{"compound": "bare Ta(110) surface", "system": "ordered monolayer of the phosphonic acid C11H23O3P (R-PO(OH)2 → RPO3H* + ½ H2, R = undec-10-enyl), coverage 3.72 molecules nm⁻², 2 per surface cell", "method": "rev-vdW-DF2", "remark": "this kind of calculation missed its lab check", "monolayer thickness (from the uncoated surface's top atom to the molecules', not counting H) [Å]": 12.6}
{"compound": "α-cristobalite SiO2(101) surface with 4.9 single silanol groups per nm²", "system": "band of the O-H stretch of OH bonded to Hf (the lower in wavenumber of 2 such; one mode per cell) at the reacting site after the step Hf-O-H* + SiMe3(NMe2) → Hf-O-SiMe3* + HNMe2 (earlier: HfCl4 binds at O-H and loses Cl as HCl, then H2O replaces the grafted group's Cl with OH, releasing HCl (three times)), A_cell = 1.6 nm²", "method": "PBEsol", "remark": "another conformer than in r2SCAN+rVV10; the product may have lower forms", "mean length of the stretching bonds [Å]": 0.972}
{"compound": "amorphous In-Ga-O with In:Ga = 2:1", "system": "In atom (bonded to 5 O and 1 H; to 6 O without the defect; 2.05 Å from the defect) at interstitial H (charge -1; as H on metal; nearest metals In at 1.8 Å, In at 2.0 Å, In at 2.1 Å, Ga at 3.2 Å and In at 3.5 Å)", "method": "LAK on r2SCAN geometries", "remark": "such values missed their lab check, which had only other elements; a learned potential made the glass; usually not the lowest form at this charge", "quadrupole coupling C_Q of ¹¹⁵In [MHz]": 315}
{"compound": "SiH3(NMe2) adsorbed on diamond(111), with one H on each top C atom", "system": "undissociated, 1.14 molecules/nm²", "method": "r2SCAN+rVV10", "deformation energy of the surface [eV]": 0.00, "deformation energy of the adsorbate [eV]": 0.00, "interaction energy of the deformed adsorbate and surface [eV]": -0.40, "nonlocal dispersion term of the adsorption energy [eV]": -0.31}
{"compound": "interstitial chlorine near the interface between amorphous Al2O3 and the underlying amorphous InGaZnO4", "system": "host: amorphous InGaZnO4, depth from interface 1: 0.9 Å, coordination at charge +1: 1 Ga + 1 Zn, at charge -1: 1 Ga + 1 Zn", "method": "TASK", "remark": "one site in one model; shallow levels aren't counted; includes a wider rearrangement of the stack; the defect moves or rebonds away from this site", "stable charge with the Fermi level at the VBM of amorphous InGaZnO4 [e]": 1, "stable charge with the Fermi level at the CBM of amorphous InGaZnO4 [e]": -1}
{"compound": "TaSi2", "space_group": "P6222", "system": "free-standing 0.87 nm thick (0001) film, 4 atomic layers, 300 K, current along [10-10]", "method": "PBEsol on rescaled r2SCAN geometries", "remark": "not checked against measurements", "ballistic conductance per width (Fermi level shifted by -0.2 eV) [G₀/nm]": 6.33, "ballistic conductance per width (Fermi level shifted by -0.1 eV) [G₀/nm]": 6.24, "ballistic conductance per width (Fermi level shifted by +0.1 eV) [G₀/nm]": 6.57, "ballistic conductance per width (Fermi level shifted by +0.2 eV) [G₀/nm]": 6.22}
{"compound": "reaction Ti(CH2)(CH3)Cp2* → Ti(CH3)Cp2* + CH2* on Si-terminated TiSi(210) (axes b < c < a)", "method": "rev-vdW-DF2", "remark": "this method puts whole depositions too far uphill", "reaction energy (each species adsorbed separately) [eV]": -0.10}
{"compound": "ZnO (wurtzite), Ca content 25% of cation sites", "system": "(0001)-oriented film at +2% biaxial strain, single Zn36Ca12O48 special quasirandom structure", "method": "PBEsol", "remark": "the same calculation in HSE06 missed its lab check", "calculated band gap (counting any defect levels) [eV]": 1.4}